DFT results

compound	system	theory	remark	trap depth E<sub>c</sub> − E<sub>t</sub> (0/-1) [eV]	trap depth E<sub>c</sub> − E<sub>t</sub> (-1/-2) [eV]	trap level E<sub>t</sub> − E<sub>v</sub> (0/-1) [eV]	trap level E<sub>t</sub> − E<sub>v</sub> (-1/-2) [eV]
interstitial O in amorphous InGaZnO4 of low density (5.53 g/cm³)	at a site where it rests at charge 0 as a peroxide ion, with O bonded to Zn at 2.06 Å, Ga at 2.23 Å, In at 2.43 Å, and O bonded to Zn at 2.03 Å, In at 2.19 Å	DFT-r2SCAN	a learned potential made the glass; not checked against measurements, and a related check on crystals missed; a single hole may be bound too weakly; one site in one model	0.75	0.73	0.78	0.80